Simulation summary

Crystal & Symmetry & System & Functional & Remark & Result \\
\hline
reaction 2 Ru(chd)(CO)3(g) + 3 SiH4(g) → Ru2Si3(s) + 2 C6H6(g) + 6 CO(g) + 8 H2(g) & - & chd: 1,3-cyclohexadiene & RPBE//rev-vdW-DF2 & this method missed its lab check, putting depositions too far uphill & ΔE$_{elec}$ of reaction 1.34 eV; Gibbs reaction energy at 200 °C, all gases at 1 bar each -6.27 eV; Gibbs reaction energy at 300 °C, all gases at 1 bar each -7.66 eV; Gibbs reaction energy at 400 °C, all gases at 1 bar each -9.05 eV \\
the reaction Al(Me-amd)(CH3)* → Al(CH3)* + Me-amd* on Ni(111) & - & Me-amd: N,N'-dimethylacetamidinate & harmonic transition-state theory on RPBE//rev-vdW-DF2 & - & lg(k$_{fwd}$/s⁻¹) at 200 °C 9.9; lg(k$_{fwd}$/s⁻¹) at 300 °C 10.5; lg(k$_{fwd}$/s⁻¹) at 400 °C 11.0; log10 of the reverse reaction rate per site in s⁻¹ at unit coverages and 300 °C 8.1 \\
calcium–yttrium neutral-atom pair in isolation & - & head-on impact, CM-frame energies, lowest electronic state obtained & scalar-relativistic LDA & not checked against measurements & apsis of the collision at 1000 eV 0.558 Å; apsis of the collision at 3000 eV 0.3835 Å \\
potassium–iron neutral-atom pair in isolation & - & lowest electronic state found, positive when Fe carries the partial positive charge & scalar-relativistic r²SCAN & - & net electric dipole at a pair distance of 1.1 Å 1.63 D; net electric dipole at a pair distance of 1.2 Å 1.11 D; net electric dipole at a pair distance of 1.3 Å 0.39 D; net electric dipole at a pair distance of 1.4 Å -0.44 D; net electric dipole at a pair distance of 1.5 Å -1.36 D; net electric dipole at a pair distance of 1.6 Å -2.40 D \\
conversion of adsorbed Al(C$_2$H$_5$)$_2$ and adsorbed TaBr$_5$ into adsorbed Al(C$_2$H$_5$)$_2$Br and adsorbed TaBr$_4$ on Al-terminated Al$_3$Ta(110) & - & - & r²SCAN+rVV10//rev-vdW-DF2 & this method puts whole depositions too far uphill & reaction energy with each species adsorbed separately -1.52 eV \\
Rh/Rh(111), single adatom at a B-type step with alternating Rh and Mn edge atoms & - & - & DFT-PBEsol & the adatom is metastable, as it's lower once it enters or rearranges the surface; the added element's arrangement is assumed & shortest distance to an Rh atom at the bottom of the step 2.52 Å; q$_{Bader}$ at the step foot -0.13 e; magnitude of the Hirshfeld-partitioned spin moment at the step foot 0.09 μ_B \\
α-quartz SiO2 & P3221 & interstitial C, charge -1, C1 symmetry, local vibrational mode: the highest of 2, mainly a stretch of O-C & DFT (r2SCAN) & its lab check passed, but had no case like this & harmonic isotopic shift Δν relative to ¹²C on ¹³C labeling of the defect's C atom -24.2 1/cm; ¹⁶O → ¹⁸O isotope shift of the harmonic frequency for an O atom 1.34 Å from the defect C atom -27.0 1/cm \\
Mo on Pd's site in amorphous Pd80Si20 & - & mean over sites & RPBE on r²SCAN geometries & not checked against measurements; a learned potential made the glass; only 1 site gave a value; sites were chosen for an easy hop of the host's atom & binding energy to a neighboring Pd vacancy (positive = attractive) -0.24 eV \\
substitutional Re on the Ta site in amorphous Ru$_{50}$Ta$_{50}$ & - & average over sites & RPBE on r²SCAN geometries & not checked against measurements; a learned potential made the glass; only 1 site gave a value; sites were chosen for an easy hop of the host's atom & binding energy to a neighboring Ta vacancy (positive = attractive) -0.04 eV \\
Ta cluster with 4 atoms on Al(111) & - & adsorbed without reacting with the surface & RPBE & the same calculation in r2SCAN+rVV10 missed its lab check; rests on an intact structure that is metastable against reacting with the surface & energy of the heaped or upright form less the flat-lying form 0.74 eV \\
amorphous Si$_3$N$_4$ with 4.3×10¹⁴ cm⁻² NH$_2$ and 4.3×10¹⁴ cm⁻² NH & - & reaction Mo(C6H6)2 → Mo(C6H6)* + C6H6 at a full inhibitor layer of acetic acid (bound by AcOH + NH2* → C2H3O2* + NH3; 4.3 per nm²), 1.16 nm² slab cell, gas phase at 10 Pa & transition-state theory on rev-vdW-DF2//r²SCAN+rVV10 & not checked against measurements; a structure isn't fully relaxed; from a constrained structure, not a true saddle; its edge-sharing tetrahedra may be unusually reactive; one patch of a glass that a learned potential made; the slab has a lower form; the true top may be higher; with estimated vibrations & log10 of the reactive uptake coefficient at 250 °C -13.8 \\
HF-mediated B–O bond cleavage of [BF$_3$-OH]⁻ in water & - & 1 M etchant, +3 explicit H2O, direct reaction, no adduct formed & ωB97M-V/C-PCM//B3LYP-D4 & this method missed its lab check & Gibbs free energy barrier at 25 °C (largest rise from the reactants or any preceding minimum) 113.8 kJ mol⁻¹; decadic logarithm of the Eyring–Polanyi rate per bond in s⁻¹ at 25 °C with etchant at 1 mol dm⁻³ -7.1 \\